Calculated properties

Compound, Space group, System, Functional, Remark, Result
tetragonal Ga4NAs2Sb, No. 82, "C dopant on a N site (C_{N}), substituted fraction x = 1/4", HSE06, -, theoretical widest gap near the Fermi level 0.312 eV; theoretical gap between filled and empty levels 0.000 eV
orthorhombic AlIr2Mg2 (100), No. 71, 5.8 Å thick film, r²SCAN, -, density of states within about 0.2 eV of the Fermi level 0.791 states/eV per atom
hexagonal lanthanum(III) chloride, No. 176, -, HSE06, -, volume 26.9 Å³ per atom
tetragonal RuY2Ca (110), No. 123, 12.0 Å thick film, OFR2, -, work function 3.11 eV
Ta3RhCo8, P2/m, "Nb substituting for Ta (next to 10 Co and 2 Rh), 1 in 6", HSE06, -, substitution energy 0.37 eV
chalcopyrite-type BeSiP2, -, -, GAM, -, bulk modulus 94 GPa
tetragonal Rh5MnSe8, No. 119, "Mo dopant on a Rh site (Mo_{Rh}) (4-fold site), substituted fraction x = 1/10", PBEsol+DMFT, -, largest lasting moment of a d shell in the paramagnet 3.884 μB; largest instantaneous moment of a d shell 4.002 μB
trigonal Zn2MgN2 (11-20), No. 164, 5.0 Å thick film, HISS, -, electron affinity 4.21 eV
monoclinic Pb7SSe5Te, No. 8, -, LDA, -, theoretical widest gap near the Fermi level 0.326 eV; theoretical gap between filled and empty levels 0.326 eV
trigonal HgIr2O6, No. 162, "neutral O vacancy defect (Vac_{O}), cell size N_atoms = 27", PBEsol, -, density of states within about 0.4 eV of the Fermi level 0.709 states/eV per atom; spin polarisation near the Fermi level -0.11 %; largest spin moment on one atom 0.019 μB
RbNpCuS3, Cmcm, -, MACE-MPA-0 (machine-learned potential), -, energy of formation -1.19 eV per atom
triclinic IrLi2I3Br3, No. 1, -, LAK, doubtful: it includes the strain energy of another functional's geometry, energy of formation -0.97 eV per atom